Computed values

According to B3LYP-D4/C-PCM with no outer waters, [Ru(C₂O₄)₂(OH)(H₂O)]²⁻(aq) (octahedral, doublet, ligand bound by 4 carboxyl O; ligand, in any protonation state: oxalate) has a shortest bond length from Ru to the ligand's carboxyl O of 2.039 Å, a longest bond length from Ru to the ligand's carboxyl O of 2.087 Å, a bond length from Ru to hydroxide of 1.950 Å and a bond length from Ru to water of 2.148 Å.